Calculated properties

1. single Ni adatom on the Pd(111) surface: transition-state theory on r²SCAN+rVV10 with PBEsol's prefactor (remark: this method missed its lab check on barriers; the slab's magnetism may be an artefact) adatom hop rate per path along the easy diffusion direction at 25 °C 3.4e+09 s⁻¹, adatom hop rate per path along the easy diffusion direction at 100 °C 1.3e+10 s⁻¹, adatom hop rate per path along the easy diffusion direction at 250 °C 6.1e+10 s⁻¹
2. surface reaction Si3H8* → SiH3SiHSiH3* + H* on silicon-terminated Mo3Si(110) precovered with 3.0 CO/nm², 1.35 nm² of surface per periodic cell: RPBE//rev-vdW-DF2 (remark: not checked against measurements; it may split as it lands; an adsorbate has partly split) ΔEr (each adsorbed species calculated separately) -0.34 eV
3. bare Co(0001), reaction Cu(acac)2 → Cu(acac)* + acac* (dissociative adsorption), 0.84 nm² cell: r²SCAN+rVV10 (remark: this method missed its lab check on barriers; a barrierless path may exist; a higher saddle may lie on the way; crowded by its periodic images; the saddle covers only a later part of the step; the saddle covers only part of the step) reverse barrier 0.63 eV
4. amorphous InGaZnO4, reaction Ga-O + H2O → Ga-OH + H-O of one molecule with one Ga-O bond, at one 1.84 Å bond picked as typical, with the attacked Ga bonded to 4 O, and the leaving O to 2 Ga and 1 Zn at angles of 115° and 122° to the bond: rev-vdW-DF2 on r²SCAN+rVV10 geometries (remark: barely checked against measurements; a learned potential made the glass; other bonds change too; probably about 0.2 eV too low, to judge by coupled cluster on molecules; the search is unsure in glasses with a metal; includes the molecule's move from another atom, where it may react more easily; the attacked bond doesn't fully break; a higher saddle may lie on the way) activation energy Ea from the lowest-energy pre-reaction state at the bond 1.14 eV
5. RhAl in Pm-3m, in shear on (110) along [1-11], other stresses relaxed: r2SCAN length of the most stretched Rh–Rh bond at 0% shear strain 2.976 Å, length of the most stretched Rh–Rh bond at 1.4% shear strain 2.995 Å, length of the most stretched Rh–Rh bond at 3.5% shear strain 3.027 Å, length of the most stretched Rh–Rh bond at 7% shear strain 3.096 Å, length of the most stretched Rh–Rh bond at 10.5% shear strain 3.166 Å, length of the most stretched Rh–Rh bond at 14% shear strain 3.232 Å
6. Si–Si scission by aqueous NH4⁺/HF2⁻ in SiH2F-SiH3 (Si cluster model), 3 additional explicit water molecules, 1 M preassociated etchant, associative pathway: DLPNO-CCSD(T)/CBS//B3LYP-D4 plus ωB97M-V/SMD solvation (remark: this method missed its lab check; the change with temperature is unreliable) base-10 logarithm of the per-bond Eyring rate in s⁻¹ at 80 °C and a pre-associated etchant concentration of 1 mol L⁻¹ -0.4
7. amorphous InGaZnO_x (In/Ga/Zn molar ratio 2/1/3), 36 Zn atoms, sample 5, generated by quenching, no defect introduced: r²SCAN with semicore states (remark: such values missed their lab check; a learned potential made the glass) absolute zinc-67 quadrupolar coupling C_Q averaged over all zinc atoms 21.9 MHz, mean absolute value of C_Q (e²qQ/h) for ⁶⁷Zn in the 29 ZnO4 polyhedra 21.5 MHz, mean absolute value of C_Q (e²qQ/h) for ⁶⁷Zn in the 6 ZnO5 polyhedra 19.0 MHz
8. Ru at the Mo(110)/β-Si3N4(0001) coincidence interface, one impurity atom per 1.05 nm², near-coincidence match of 15:2 surface cells, in-plane rotation 19.5°, misfit accommodated by straining Si3N4 3.6% and 1.5%: RPBE (remark: the same calculation in r2SCAN missed its lab check; an idealized interface, with no sites tried inside the Si3N4; the fracture surfaces are metastable; the parted face has a broken bond, near which the guest sits; includes a transfer of charge that parted faces wouldn't have) change in ideal work of separation per segregant atom, Rice-Wang thermodynamic model, segregant on the Si3N4 fracture surface (negative if embrittling) 1.17 eV
9. a-InGaO (In:Ga = 3:1), O atom (neighbours In at 2.11 Å (which has 5 O), In at 2.14 Å (5 O), In at 2.25 Å (5 O), In at 2.55 Å (5 O); 2.35 Å from the defect) at an O vacancy (charge +2; the missing O was bonded to 3 In; nearest metals In at 2.2 Å, In at 2.3 Å, In at 2.4 Å, Ga at 3.6 Å and Ga at 3.8 Å), 1 eV broadening applied, energy calibrant: measured ZnO peak: r²SCAN with a full core hole (remark: not checked against measurements; a learned potential made the glass; includes a lasting rearrangement of the glass) O K-edge absorption intensity at the top of peak 1 of 2 (as a cross section) 1.46 Mb, O K-edge XAS intensity at the top of peak 2 of 2 (as a cross section) 0.46 Mb
10. near-interfacial O_i defect in an a-HfO2/a-Al2O3 stack, charge-dependent bonding (+2: 3 Hf + 1 O, -2: 4 Hf), 5.8 Å within a-HfO2 from interface 1: HSE06 (remark: one site in one model; a metastable level; this method missed its lab check) +2/+1 CTL referenced to the VBM of amorphous HfO2 1.28 eV, E_CBM(a-HfO2) − ε(+2/+1) 4.28 eV, +2/+1 CTL referenced to the VBM of amorphous Al2O3 1.45 eV, E_CBM(a-Al2O3) − ε(+2/+1) 3.99 eV
11. uncoated wurtzite-phase ZnO (10-10), ordered monolayer of the thiol C11H24S (R-SH → RS* + H*, R = undecyl, H* on a surface anion), 4.47 molecules/nm², 3 per cell: rev-vdW-DF2 (remark: this kind of calculation missed its lab check; such tilts were far too large) tail tilt ⟨θ⟩ from the surface normal 38 degrees
12. beta-Ga2O3 in C2/m, vacancy–Zr complex (V(Ga)–Zr(Ga)), occupying the Ga(4 O, mean 1.84 Å) and Ga(6 O, mean 2.00 Å) sites, net magnetization 1 μB in charge state -1 and 0 μB in charge state -2, metastable configuration in charge states -1 and -2: HISS (remark: one charge is never the lowest (negative U); the host also self-traps holes; such values missed their lab check) vertical luminescence energy for valence-band hole capture, initial defect charge -2 1.39 eV, vertical excitation energy from the VBM to the defect level, initial charge state -1 4.20 eV
13. NH2NH adsorbed on CH2CHCH2-precovered Rh(211) with 2.8 CH2CHCH2 per nm², 1.07 nm² of surface per periodic cell: optB88-vdW//rev-vdW-DF2 (remark: the same calculation in rev-vdW-DF2 missed its lab check on clean surfaces; the layer rearranges into a higher form than its reference, and a lower one may exist) formation energy w.r.t. NH3(g) + H2(g) 0.81 eV, ΔE_ads relative to the clean surface (positive = weaker adsorption) 0.49 eV
14. thermal ALD of Ir on Ir(111) using IrCl3 followed by AlH3(N(CH3)3), doses: 10 Pa for 2 s then 100 Pa for 10 s, with 5 s purges: a mean-field microkinetic model on r²SCAN+rVV10//rev-vdW-DF2 (worse than guessing on published processes) (remark: this model missed its lab check; some by-products' volatility is assumed; unlimited, CVD-like growth from an endless supply of gas, off the film's composition, with solid C favoured; the co-reactant alone keeps depositing its own metal) net Ir growth per cycle at 400 °C 33 atoms/nm²
15. single Ti atom on freestanding 1H-MoTe2 monolayer with one Te vacancy in the top Te layer: RPBE on r²SCAN+rVV10 geometries (remark: not checked against measurements; from below, a trap on the path costs more to leave; leaving the opening costs more) Ea for penetration of the sheet from above, from the landing site 3.67 eV, crossing barrier from the lower face to the upper face, with the landed adatom as initial state 0.33 eV
16. clean p(2×2)-reconstructed Si0.5Ge0.5(100) surface with asymmetric dimers, C atom (in CH3; bonded to 3 H, and to Si of the surface) of reacted GaMe3 (split into C2H6Ga (on Ge) and CH3 (on Si)), surface concentration Γ = 0.82 nm⁻²: r²SCAN ΔSCF on r²SCAN+rVV10 geometries (remark: its lab check passed, but had no case like this; one random arrangement of the alloy; other products may be lower) C 1s binding energy (referenced to the vacuum level of the adsorbate-free surface, calibrated to one measured line) 288.81 eV
17. Ge(111) with a full monolayer of H in on-top sites, band of the symmetric C-H stretch of CH3 bonded to N (6 modes per cell) at the reacting site after the step Ge-H* + Hf(NMe2)4 → Ge-Hf(NMe2)3* + HNMe2, cell covering 1.2 square nanometres: r²SCAN+rVV10 (remark: the product may have lower forms) intensity-weighted band centre (harmonic) 2952 cm⁻¹, fundamental frequency in the Morse oscillator model 2822 cm⁻¹, harmonic frequency with H replaced by D 2121 cm⁻¹
18. one In adatom on unsupported graphene with one missing C atom, under 2% biaxial tension: rev-vdW-DF2 on r²SCAN+rVV10 geometries (remark: the same calculation in r2SCAN+rVV10 missed its lab check) E_bind at the most favourable binding site, free-atom reference, positive when bound 2.77 eV, ΔETS for atom permeation, referenced to the gas-phase atom 0.25 eV, most favourable site energy, adatom on the perfect sheet taken as zero -1.65 eV, energy of the penetration transition state referenced to the adatom on the pristine sheet 1.37 eV
19. rutile GeO2 in P42/mnm, Si on Ge's site next to a vacancy of O, charge +2, C2v symmetry, local vibrational mode: the only one, mainly a stretch of O-Si: r2SCAN (remark: its lab check passed, but had no case like this) harm. freq. 955 cm⁻¹, harmonic wavenumber for ²⁸Si → ³⁰Si isotopic substitution at the Si atom of the defect 950 cm⁻¹, harmonic LVM frequency with one ¹⁶O located 1.66 Å from the defect Si replaced by ¹⁸O 920 cm⁻¹
20. amorphous In-Ga-Zn oxide (In:Ga:Zn = 2:3:1), In atom (neighbours O at 2.09, 2.16 and 2.17 Å; nearest metal Zn at 3.15 Å; 2.15 Å from the defect) with the most spin in its sphere at an O vacancy with one H 3.0 Å away (charge 0; as H on metal; the missing O was bonded to 2 Ga and 1 Zn; the metals nearest to the vacant site are Zn at 2.1 Å, In at 2.1 Å, In at 2.5 Å, Ga at 3.2 Å and Ga at 3.6 Å): LAK on r²SCAN geometries (remark: not checked against measurements; a learned potential made the glass; the isotropic part lacks core polarization; this form is never the stable one in HSE06) isotropic part of the ¹¹⁵In hyperfine tensor 5862 MHz, ¹¹⁵In hyperfine interaction along the principal axis of weakest coupling 5773 MHz, principal hyperfine parameter Aii of ¹¹⁵In (second largest in magnitude) 5782 MHz, ¹¹⁵In HFCC (largest-magnitude principal component) 6033 MHz
21. rutile SnO2 in P42/mnm, substitutional Ni impurity at the Sn site (Ni(Sn)), N↑ − N↓ equivalent to 0 μB at q = 0 and 1 μB at q = -1, higher-lying local minimum at q = -1: HISS (remark: a lower electronic state was found; such values missed their lab check) vertical photoluminescence energy for electron capture at charge 0 1.48 eV, vertical defect-to-conduction-band transition energy, initial charge -1 3.51 eV, vertical luminescence energy for valence-band hole capture, initial defect charge -1 0.54 eV, vertical excitation energy from the VBM to the defect level, initial charge state 0 2.57 eV
22. amorphous GeSe2, reaction Ge-Se + H2 → Ge-H + H-Se of one molecule with one Ge-Se bond, at one 2.53 Å bond picked for a low transition state, with the attacked Ge bonded to 3 Se, and the leaving Se to 2 Ge at an angle of 89° to the bond, with the molecule beside it, before it reacts: r²SCAN+rVV10 (remark: a learned potential made the glass) partial charge of the attacked germanium from Bader analysis 0.69 e, net atomic charge of the leaving Se from Bader analysis -0.55 e, Bader charge of the molecule's attacking hydrogen -0.04 e, AIM charge on the hydrogen atom being transferred 0.01 e
23. elementary step HCOOH* → HCOO* + H* on the Ru(0001) surface precovered by 1.9 chd nm⁻², 1.59 nm² cell, chd: 1,3-cyclohexadiene: RPBE//rev-vdW-DF2 (remark: any barrier to entering the layer is left out) TS energy vs. gas-phase reactant 0.33 eV
24. Ti in P63/mmc, (0 1 -1 11) surface plane, unreconstructed (0001) vicinal: RPBE on rescaled PBEsol geometries (remark: not checked against measurements) workfunction 3.9 eV